Calculated properties

[PBEsol] spinel ZnGa2O4 (Fd-3m, No. 227), +1.6% uniaxial deformation along [001], cell otherwise fixed: electron effective mass = 0.23 m₀